Computed values

At the r²SCAN level, trigonal In₃Cu₈Mg (space group P3m1, No. 156) shows a ⟨V_Bader⟩(Mg) of 5.8 Å3, a ⟨V_Bader⟩(Cu) of 13.9 Å3 and a ⟨V_Bader⟩(In) of 18.6 Å3. At the r²SCAN level, orthorhombic Sc₂NiBaS₄ (space group Cmcm, No. 63) shows an energy offset between the first and second valence bands of 0.09 eV. According to r2SCAN+U, triclinic Am₂CoO₄ (space group P1̄, No. 2) has a magnitude of the Co spin magnetic moment with spin-orbit coupling of 2.39 μ_B and a total spin magnetic moment with spin-orbit coupling of 9.03 μB per formula unit. According to r²SCAN, LaGeN2 (space group C2/c) has an energy offset between the first and second valence bands of 0.08 eV. According to HSE, C14H7N3O6 (space group P2/c) has a calculated bandgap of 3.14 eV. According to r2SCAN+U shifted to the HSE06 gap, monoclinic Na₂CeCO₇P (space group P2₁/m, No. 11) has a static index of refraction (electronic only) of 1.55, an ε_∞ of 2.40, a n(589 nm) of 1.56, an optical birefringence (λ → ∞) of 0.072, an optical anisotropy Δn (589 nm) of 0.075 and an Abbe number of 72. According to r²SCAN, hexagonal Hg₅Ra (space group P6/mmm, No. 191) has an E_f of -0.34 eV atom⁻¹. At the r²SCAN level, Rh6Pt (space group C2/m) shows a C_abs/V of a small sphere in water (400–700 nm) of 6.5 μm²/μm³ and a C_abs/V of a small sphere in water (700–1350 nm) of 1.4 μm²/μm³. According to r²SCAN, EuRuOsP2 (space group I-4m2) has an unscreened plasma frequency of 3.62 eV, a root-mean-square Fermi velocity of 4.48 ×10⁵ m/s, a ρλ of 17.9 ×10⁻¹⁶ Ω m², a plasma frequency along the direction where it is lowest of 3.53 eV, a maximum plasma frequency of 3.80 eV and a resistivity–mean free path product along the best axis of 16.0 ×10⁻¹⁶ Ω m². According to r2SCAN+rVV10, rhombohedral Sn₂NaCsI₆ (space group R3, No. 146) has a band center ε_5p − E_VBM of occupied I states of -2.52 eV. At the r2SCAN+rVV10 level, C6H5N2NaO6 (space group C2) shows a ⟨V_Bader⟩(Na) of 8.5 Å3, a ⟨V_Bader⟩(C) of 9.0 Å3, a ⟨V_Bader⟩(O) of 16.2 Å3, a ⟨V_Bader⟩(N) of 7.0 Å3 and a ⟨V_Bader⟩(H) of 4.0 Å3. According to r2SCAN+U, titanite-type NaFeAsO₄F has a hydrostatic pressure coefficient of the energy gap of 10.0 meV/GPa, a calculated band gap volume deformation potential of -0.82 eV, a calculated V(∂E_g^dir/∂V) of -0.73 eV, a volume dependence of the magnetic moment, ∂ln m/∂ln V of 0.02 and a bulk modulus B of 81.3 GPa. At the r²SCAN level, monoclinic Na₂PSeS₂ (space group C2/m, No. 12) shows an EFG tensor eigenvalue V_zz for P of -0.41 ×10²¹ V/m², an EFG asymmetry parameter η at the P site of 0.62, an EFG tensor eigenvalue V_zz for Se of 48.7 ×10²¹ V/m², an EFG asymmetry parameter η at the Se site of 0.09, an EFG tensor eigenvalue V_zz for S of 19.5 ×10²¹ V/m² and an EFG asymmetry parameter η at the S site of 0.15. According to r²SCAN, Y2TaPt4Ga3 (space group P-4m2) has a shear modulus of 31.0 GPa, a Young's modulus E of 87.1 GPa, a Poisson ratio (ν) of 0.40, a density ρ of 12 g/cm^3, a bulk modulus B of 149 GPa and an elastic anisotropy (universal index) of 2.5. According to r²SCAN, orthorhombic BiGa₅ (space group Cmmm, No. 65) has a volume of 21.0 Å³/atom. At the r2SCAN shifted to the HSE06 gap with spin–orbit coupling level, hexagonal bismuth phosphate (space group P3₁21, No. 152) shows a direct absorption edge (α = 1 μm⁻¹) of 5.04 eV, a calculated absorption edge offset above E_g of 0.10 eV, a direct absorption edge (α = 10 μm⁻¹) of 5.13 eV, a coefficient of direct absorption for 589 nm light of 0.00 per μm and an ideal solar cell efficiency for a 0.5 μm thick absorber with direct absorption only of 0.0 %.